Calculated properties

HSE gives AsBiZr$_2$ in P6$_3$/mmc a D(E) averaged from about 0.4 eV below to about 0.4 eV above E$_F$ of 0.253 states/eV per atom.

r2SCAN+rVV10 predicts that D022 niobium trialuminide has a D(E) averaged from about 0.4 eV below to about 0.4 eV above E$_F$ of 0.162 states/eV per atom.

r2SCAN+SOC predicts that AuCuInSn$_3$ in P3m1 has a D(E) averaged from about 0.4 eV below to about 0.4 eV above E$_F$ of 0.373 states/eV per atom.

GGA-PBEsol predicts that Ti-site W (next to 6 C) in C$_3$In$_2$N$_3$Ti$_8$ in P$\bar{3}$m1 (3.12% W substitution) has a D(E) averaged from about 0.4 eV below to about 0.4 eV above E$_F$ of 0.357 states/eV per atom.

HLE17 gives Ca$_2$Ga$_4$InPt$_3$ in P$\bar{4}$m2 a D(E) averaged from about 0.4 eV below to about 0.4 eV above E$_F$ of 0.453 states/eV per atom.

r2SCAN+rVV10+SOC predicts that Si-site Pb (next to 4 Si and 4 Zr) in zirconium disilicide (ZrSi$_2$) in C2/c (substitution level 1/20) has a D(E) averaged from about 0.4 eV below to about 0.4 eV above E$_F$ of 0.264 states/eV per atom.

r²SCAN predicts that Ru-site Ag in Ge$_2$MgRu$_2$ in I4/mmm (substitution level 1/10) has a D(E) averaged from about 0.4 eV below to about 0.4 eV above E$_F$ of 0.378 states/eV per atom.

BEEF-vdW predicts that Fe$_2$PdPtSi$_2$ in P4mm has a D(E) averaged from about 0.4 eV below to about 0.4 eV above E$_F$ of 0.643 states/eV per atom, a spin polarisation of the electronic states near the Fermi level of -67.75 % and a largest local spin magnetic moment μ$_{spin}$ of 1.925 μ_B.

BLYP predicts that neutral Cu on the Sn site (site 1 of 2) in Ag$_2$Cu$_3$NiSn$_2$ in Pmm2 (32-site supercell) has a D(E) averaged from about 0.4 eV below to about 0.4 eV above E$_F$ of 0.386 states/eV per atom.

r²SCAN gives a neutral Pd-site vacancy in GePd$_3$Pt$_3$Si$_2$ in P3 (27-site supercell) a D(E) averaged from about 0.4 eV below to about 0.4 eV above E$_F$ of 0.217 states/eV per atom.

r²SCAN gives a neutral Rh-site vacancy (next to 2 Cr and 10 Rh) in CrRh$_8$ in I4/mmm (27-site supercell) a D(E) averaged from about 0.4 eV below to about 0.4 eV above E$_F$ of 1.144 states/eV per atom.

HISS predicts that a neutral Hf-site vacancy (next to 4 C and 2 N) in C$_4$Hf$_5$N in C2/m (30-site supercell) has a D(E) averaged from about 0.4 eV below to about 0.4 eV above E$_F$ of 0.166 states/eV per atom.

r2SCAN+D3(BJ) gives vanadium aluminum carbide MAX phase in P6$_3$/mmc a D(E) averaged from about 0.4 eV below to about 0.4 eV above E$_F$ of 0.510 states/eV per atom.

r2SCAN+SOC predicts that Sb-site Ge (5-fold site) in CuSb$_3$Ti$_2$ in P$\bar{4}$m2 (substitution level 1/12) has a D(E) averaged from about 0.4 eV below to about 0.4 eV above E$_F$ of 0.654 states/eV per atom.

GAM predicts that N-site O (site 1 of 5) in MoN$_5$TaW$_3$ in P3m1 (substitution level 1/20) has a D(E) averaged from about 0.4 eV below to about 0.4 eV above E$_F$ of 0.433 states/eV per atom.

GGA-PBEsol gives Co-site Ni (next to 6 Co) in Co$_7$CuTa$_3$Ti in P3m1 (substitution level 1/21) a D(E) averaged from about 0.4 eV below to about 0.4 eV above E$_F$ of 1.349 states/eV per atom, a spin polarisation of the electronic states near the Fermi level of -8.32 %, a total spin moment m$_s$ of the cell of 5.433 μ_B and a largest local spin magnetic moment μ$_{spin}$ of 0.776 μ_B.

r²SCAN predicts that Fe substituting for Cr (site 2 of 5) in Nb3Cr5N4 in P4mm (1 in 20) (remark: doubtful) has a D(E) averaged from about 0.4 eV below to about 0.4 eV above E$_F$ of 0.340 states/eV per atom, a spin polarisation of the electronic states near the Fermi level of -5.38 %, a total spin moment m$_s$ of the cell of 8.468 μ_B and a largest local spin magnetic moment μ$_{spin}$ of 2.528 μ_B.

v2-sregTM predicts that Zn-site Al in NbPd$_5$Zn in P4/mmm (substitution level 1/4) has a D(E) averaged from about 0.4 eV below to about 0.4 eV above E$_F$ of 0.224 states/eV per atom.

BLYP predicts that Ti substituting for W in WB2 in R-3m (12.5% Ti) has a D(E) averaged from about 0.4 eV below to about 0.4 eV above E$_F$ of 0.271 states/eV per atom.

HSE gives Cu-site Ta in distrontium cuprate (Sr$_2$CuO$_3$) in Immm (substitution level 1/5) a D(E) averaged from about 0.4 eV below to about 0.4 eV above E$_F$ of 0.116 states/eV per atom.

HSE predicts that TiCuSb in I4/mmm has a D(E) averaged from about 0.4 eV below to about 0.4 eV above E$_F$ of 0.436 states/eV per atom.

r²SCAN gives Pt8Ag in I4/mmm a D(E) averaged from about 0.4 eV below to about 0.4 eV above E$_F$ of 1.008 states/eV per atom.

r²SCAN predicts that a neutral Ni-site vacancy (6-fold site) in AuLaNi$_4$ in P$\bar{6}$m2 (36-site supercell) has a D(E) averaged from about 0.4 eV below to about 0.4 eV above E$_F$ of 0.797 states/eV per atom, a spin polarisation of the electronic states near the Fermi level of -48.04 %, a total spin moment m$_s$ of the cell of 7.386 μ_B and a largest local spin magnetic moment μ$_{spin}$ of 0.447 μ_B.

HSE gives Ga substituting for Sb in Zr6PtSb2 in P31m (1 in 12) a D(E) averaged from about 0.4 eV below to about 0.4 eV above E$_F$ of 0.528 states/eV per atom.